DFT results

trigonal K3AcSb2O6 (P-3m1) by r²SCAN shifted to the HSE06 gap → onset of direct absorption at 1 per μm 4.44 eV, computed onset above band gap 0.35 eV, onset of direct absorption at 10 per μm 4.48 eV, direct absorption at 589 nm 0.00 per μm, efficiency of an ideal solar cell 0.5 μm thick by direct absorption 0.0 %
TlCdVF6 (Imma) by r²SCAN+U → hole mass (along b) 2.9 m_e
Na2U3S8 (C2/m) by r²SCAN+rVV10 → electron mass (along b) 0.21 m_e, electron mass (at 5° from c) 14 m_e
hexagonal LaNi2Pt3 (P6/mmm) by DFT (r2SCAN) → states at the Fermi level 0.76 per eV per atom
hexagonal Sc6ZnSb2 (P-62m) by DFT (r2SCAN) → mean Bader basin volume (Sc) 14.8 Å³, mean Bader basin volume (Zn) 35.2 Å³, mean Bader basin volume (Sb) 40.9 Å³
triclinic orthoboric acid by r²SCAN+rVV10 → electron effective mass 0.58 m_e
tetragonal chromium monosilicide (CrSi) (P4/nmm) by DFT (r2SCAN) → elastic constant (C11) 332 GPa, elastic constant (C12) 173 GPa, elastic constant (C13) 151 GPa, elastic constant (C33) 467 GPa, elastic constant (C44) 211 GPa, elastic constant (C66) 202 GPa
orthorhombic Ca6CuIn5 (Cmmm) by DFT (r2SCAN) → resistivity times mean free path along worst axis 17.8 ×10⁻¹⁶ Ω m²
orthorhombic NaPd5As2 (Immm) by DFT (r2SCAN) → electrons per atom (filled shells, Pd 4d) 9.2, band centre from the Fermi level (filled shells, Pd 4d) -3.06 eV, electrons per atom (filled shells, As 4s) 1.6, band centre from the Fermi level (filled shells, As 4s) -11.97 eV, electrons per atom (filled shells, As 4p) 3.5, band centre from the Fermi level (filled shells, As 4p) -4.56 eV
orthorhombic Zr3NiAs2 (Pnma) by DFT (r2SCAN) → electrons per atom (filled shells, As 4p) 3.8, band centre from the Fermi level (filled shells, As 4p) -4.36 eV
tetragonal NiPtGa4 (P4/mmm) by DFT (r2SCAN) → interband ε2 (3 eV) 15, interband ε2 (5 eV) 5.4
cubic Fe7Rh (Im-3m) by DFT (r2SCAN) → density 8.43 g/cm³